We ran r2SCAN with spin–orbit coupling on trigonal Ga3Co2 in P-3m1 and found that its orbital magnetic moment of cobalt with spins along c is 0.042 μ_B and its cobalt orbital moment m_orb for S ∥ a is 0.045 μ_B. We ran DFT (r2SCAN) on Tm3Ni7B2 in P63/mmc and found that its Im ε_inter at ħω = 3 eV is 12 and its Im ε_inter at ħω = 5 eV is 7.0. We ran r2SCAN+rVV10 on tetragonal AuY2Sb4 in P-4m2 and found that its shear modulus is 31.9 GPa, its elastic modulus (E) is 83.7 GPa, its Poisson's ratio σ is 0.31, its mass density is 7.80 g/cm³, its bulk modulus is 74.2 GPa and its A^U is 0.24. When hexagonal AuCuIrMg3Y3 in P-6 is calculated with DFT (r2SCAN), the calculated band gap including spin-orbit coupling is 0.00 eV.